First-principles data

formula & system & method & remark & result \\
\hline
monoclinic HfO$_2$(001) after amination, with 3.8 bridging NH$_2$ and 3.8 bridging OH per nm² & etch step *Hf + *OH + HCl(g) + H2O(g) → *Hf-Cl + H2O(g) + H2O(g) (HCl turning OH into H2O, with H2O as the proton's relay), 1.06 nm² cell & r²SCAN+rVV10 & the path doesn't form the gaseous product; the surface is metastable, as it has a lower form & zero-point correction to the activation barrier (from the adsorbed state) -0.03 eV; zero-point correction to the transition-state energy (relative to the separated reactants) 0.12 eV \\
β-Si$_3$N$_4$ (0001) slab, Si-H coverage 6.0 nm⁻² and NH coverage 6.0 nm⁻² & etch step (*N)2(*NH)SiH + HF(g) + HF(g) → (*N)2(*NH)SiF + HF(g) + H2(g) (HF replacing H, with a second HF as the proton's relay), 1.50 nm² cell & r²SCAN+rVV10 & - & zero-point correction to the activation barrier (from the adsorbed state) -0.08 eV; zero-point correction to the transition-state energy (relative to the separated reactants) 0.06 eV; zero-point correction to the co-adsorption energy of both molecules before reaction 0.14 eV; zero-point correction to the reaction energy (from the separated reactants to the separated products) -0.14 eV \\
α-quartz SiO$_2$(10$\bar{1}$0) with 7.6 vicinal silanols per nm² & etch step (*O)2SiF2 + HF(g) → (*O)SiF3 + *OH (HF breaking the Si-O back bond, with a neighbouring group of the surface as the proton's relay; once the site has reacted with 1 HF), 1.31 nm² cell & r²SCAN+rVV10 & - & zero-point correction to the activation barrier (from the adsorbed state) -0.01 eV; zero-point correction to the transition-state energy (relative to the separated reactants) 0.07 eV; zero-point correction to the adsorption energy before reaction 0.08 eV; zero-point correction to the reaction energy (from the separated reactants to the product) 0.09 eV \\
Si(100)-(2×1), with one F on each dimer atom & etch step (*Si)2(*SiF)GeF → the surface without it + GeF2(g) (GeF2 leaving, with its neighbour's F; Ge in place of the reacting Si atom), 1.18 nm² cell & r²SCAN+rVV10 & the saddle covers only part of the step & zero-point correction to the activation barrier -0.05 eV \\